Simulation summary

According to HSE, Sr4PbSnS6 (C2/m) has a computed direct band gap of 2.516 eV and a median energy of optical excitations of 5.325 eV.
According to evGW0@r²SCAN, 2H-YCuO2 (P63/mmc) ((10-10) biaxial strain, ε = -1.2%) has a computed direct band gap of 3.869 eV.